First-principles data

At the PBEsol on HSE06 geometries level, the Zr-C pair (ZrAl–CN) in wurtzite aluminum nitride in P63mc, hexagonal (charge +1, spin 1/2, about C3v symmetry, nucleus: Al with 4 N at 1.89 Å, 4.26 Å from the atom with the most spin, mean of 6 alike) (remark: the isotropic part lacks core polarization) shows an isotropic ²⁷Al hyperfine coupling a of 0.24 MHz and an axial ²⁷Al hyperfine coupling b (A∥ = a + 2b) of 0.69 MHz.

According to PBEsol on HSE06 geometries, the Zn-Ge pair (ZnAl–GeAl) in alpha-alumina in R-3c, rhombohedral (charge +1, spin 1/2, about C1 symmetry, nucleus: Al with 6 O at 1.85 to 1.95 Å, 1.86 Å from the atom with the most spin) (remark: the isotropic part lacks core polarization) has an isotropic ²⁷Al hyperfine coupling a of -8.19 MHz and an axial ²⁷Al hyperfine coupling b (A∥ = a + 2b) of -0.43 MHz.